Computed values

Compound & Space group & Theory & Modulus of rigidity [GPa] & E [GPa] \\
\hline
low-temperature monoclinic BiPO$_{4}$ & - & DFT (r2SCAN) & 49 & 128 \\
ThB12 & Fm-3m & r²SCAN+rVV10 & 221 & 506 \\
Gd2Ni2Al & Immm & r²SCAN+rVV10 & 36 & 96 \\
Li$_{2}$ZrTeO$_{6}$ & R3 & r²SCAN+rVV10 & 98 & 238 \\
beta-TaON & P21/c & DFT (r2SCAN) & 142 & 366 \\
K$_{2}$HfO$_{3}$ & P6$_{3}$/mcm & DFT (r2SCAN) & 43 & 112 \\
Zr$_{5}$O$_{2}$ & C2/c & r²SCAN+rVV10 & 81 & 206 \\
MnCoGa & P3m1 & DFT (r2SCAN) & 63 & 163 \\
LiBiS2 & R-3m & DFT (r2SCAN) & 26 & 67 \\
wollastonite (CaSiO$_{3}$) & P$\bar{1}$ & DFT (r2SCAN) & 51 & 131 \\
SbTeSe$_{4}$ & P$\bar{1}$ & r²SCAN+rVV10 & 5 & 13 \\
Y2NiS & Cmcm & DFT (r2SCAN) & 44 & 114 \\
BaSb2B2O7 & R32 & r²SCAN+rVV10 & 38 & 99 \\
SmHO & F$\bar{4}$3m & DFT (r2SCAN) & 73 & 184 \\
Ba6La2Fe4O15 & Cc & r²SCAN+U & 42 & 109 \\
Mn$_{13}$Fe$_{11}$O$_{32}$ & P$\bar{1}$ & r²SCAN+U & 57 & 153 \\